When Cs3K2ThP3 (space group #12) (temperature: 300) is calculated with r2SCAN+rVV10, the lattice contribution to the thermal conductivity at room temperature, maximized over direction (Boltzmann equation, r2SCAN functional) is 0.48 W/(m·K), the smallest eigenvalue of the κL tensor at room temperature (r2SCAN-BTE) is 0.40 W/(m·K), the anisotropy factor κ_lat(max)/κ_lat(min) at room temperature from the BTE with the r2SCAN meta-GGA is 1.21, the average lattice thermal conductivity κL at room temperature without isotope scattering (Boltzmann transport equation, r2SCAN) is 0.43 W/(m·K), the r2SCAN+vdW average phonon linewidth-to-frequency ratio at room temperature is 4.8 % and the proportion of κ_lat due to interband phonon tunnelling at room temperature (r2SCAN with vdW interactions) is 27 %. We ran r²SCAN on α-sodium monouranate (temperature: 300) and found that its lattice contribution to the thermal conductivity at room temperature, maximized over direction (Boltzmann equation, r2SCAN functional) is 7.82 W/(m·K), its smallest principal value of the lattice thermal conductivity tensor at room temperature calculated with the r²SCAN functional is 2.22 W/(m·K), its lattice thermal conductivity anisotropy κ_max/κ_min at room temperature (r2SCAN) is 3.5, its average lattice thermal conductivity κL at room temperature without isotope scattering (Boltzmann transport equation, r2SCAN) is 4.10 W/(m·K), its mean phonon Γ/ω (r2SCAN, 300 K) is 3.6 % and its off-diagonal share of the lattice thermal conductivity at room temperature from r2SCAN Boltzmann transport is 7 %. When Li4TiO4 (lithium orthotitanate) (space group #63) (temperature: 300) is calculated with r²SCAN, the lattice contribution to the thermal conductivity at room temperature, maximized over direction (Boltzmann equation, r2SCAN functional) is 12.22 W/(m·K), the average lattice thermal conductivity κL at room temperature without isotope scattering (Boltzmann transport equation, r2SCAN) is 10.25 W/(m·K), the four-phonon scattering rate of heat-carrying phonons normalized to their total rate at room temperature (Boltzmann equation, r2SCAN functional) is 8 % and the κ-weighted median phonon MFP (r2SCAN, BTE, 300 K) is 29.0 nm. When Li2MgSiO4 (space group P21/c) is calculated with r²SCAN, the lattice contribution to the thermal conductivity at room temperature, maximized over direction (Boltzmann equation, r2SCAN functional) is 11.42 W/(m·K), the κ-weighted median phonon MFP (r2SCAN, BTE, 300 K) is 52.4 nm, the average lattice thermal conductivity κL at room temperature without isotope scattering (Boltzmann transport equation, r2SCAN) is 10.82 W/(m·K) and the four-phonon scattering rate of heat-carrying phonons normalized to their total rate at room temperature (Boltzmann equation, r2SCAN functional) is 5 %.